We ran r2SCAN molecular dynamics on the recoil ejection of MgF from the surface of initially bare MgO(100) surface with O replaced by 2 F (11.4 per nm²) (13.8 eV outward recoil normal to the surface applied to all of MgF including shared ligands, one trajectory, 4 Mg-F and 1 F-Mg bonds to the surface, Mg 0.45 Å below the highest atom, A = 1.41 nm², T = 0 K) and found that its maximum restoring force on MgF is 3.89 eV/Å, its increase in MgF height at maximum force F_max is 1.59 angstrom, its outgoing polar angle θ_out of MgF at the point of escape is 31 degrees, its lateral KE of the ejected MgF as it comes clear is 0.48 eV, its rotation-vibration kinetic energy of the MgF fragment as it breaks free of the surface is 1.19 eV and its Ek(slab) when the MgF gets clear of the surface is 1.00 eV.